Simulation summary

Formula  System  Functional  Remark  Result
reaction Ru(dmbd)(CO)3* → Ru(CH3C(CH2)C(CH2)CH2)(CO)3* + H* on Ru(10-15)  dmbd: 2,3-dimethylbutadiene  harmonic transition-state theory on RPBE//rev-vdW-DF2  it probably has a faster way to split; only an estimate, as no saddle converged  log10 of the forward rate coefficient in s⁻¹ at 200 °C 3.9; log10 of the forward rate coefficient in s⁻¹ at 300 °C 5.6; log10 of the forward rate coefficient in s⁻¹ at 400 °C 6.8; common logarithm of the rate constant of the back reaction in s⁻¹ per site, at 300 °C and unit coverages 0.4; base-10 logarithm of the reactive sticking coefficient at 300 °C -3.2
reaction C2* → 2 C* on Ni/Si-terminated NiSi(010) (axes b < a < c)  -  harmonic transition-state theory on r2SCAN+rVV10//rev-vdW-DF2  the same calculation in rev-vdW-DF2 missed its lab check on barriers; the surface itself rearranges  log10 of the forward rate coefficient in s⁻¹ at 200 °C -2.8; log10 of the forward rate coefficient in s⁻¹ at 300 °C -0.1; log10 of the forward rate coefficient in s⁻¹ at 400 °C 1.9; common logarithm of the rate constant of the back reaction in s⁻¹ per site, at 300 °C and unit coverages -1.0
formation of cyclo[CH2CH2CH2CHCH]* and H* from cyclo[CH2CH2CH2CH2CH]* on the Mo(111) facet  -  harmonic transition-state theory on r2SCAN+rVV10//rev-vdW-DF2  the same calculation in rev-vdW-DF2 missed its lab check on barriers  log10 of the forward rate coefficient in s⁻¹ at 200 °C 10.9; log10 of the forward rate coefficient in s⁻¹ at 300 °C 11.3; log10 of the forward rate coefficient in s⁻¹ at 400 °C 11.6; common logarithm of the rate constant of the back reaction in s⁻¹ per site, at 300 °C and unit coverages 4.7
SiFI2* → SiFI* + I* on the Si-terminated C54-TiSi2(111) surface  -  harmonic transition-state theory on rev-vdW-DF2  this method missed its lab check on barriers  log10 of the forward rate coefficient in s⁻¹ at 200 °C 11.3; log10 of the forward rate coefficient in s⁻¹ at 300 °C 11.5; log10 of the forward rate coefficient in s⁻¹ at 400 °C 11.6; common logarithm of the rate constant of the back reaction in s⁻¹ per site, at 300 °C and unit coverages 10.0